Formula & Symmetry & Method & Remark & Magnetic moment [μB per atom] \\
\hline
VPS3 & Cmc21 & r²SCAN & - & 0.00 \\
Co₄Ni₃Pt & R3̄m & r²SCAN & - & 1.24 \\
Sr₄Co₃O₉ & Imm2 & r2SCAN+U & the magnetic order is undecided & 0.06 \\
Cs₂Tl₅SbF₁₀ & P1 & r2SCAN+rVV10 & - & 0.00 \\
UOsSi & Pnma & r²SCAN & - & 0.00 \\
Be2(BO3)F & R-3c & r²SCAN & - & 0.00 \\
Y₂HgGe₂ & P4/mbm & r²SCAN & - & 0.00 \\
RbAu₂NbTe₄ & P2 & HSE & - & 0.00 \\
Rb2CuNiF6 & P4/mbm & r2SCAN+U & - & 0.00 \\
Pb₂InSbO₆ & R3 & r2SCAN+rVV10 & - & 0.00 \\
GeH₄ & P4₂/mcm & r2SCAN+rVV10 & - & 0.00 \\
MoCrB₄ & P6₃mc & r²SCAN & - & 0.00 \\